SiO2, (0001) film, about 7 Å thick, with S for the outermost O by PBE0@PBE -> ionization potential 8.36 eV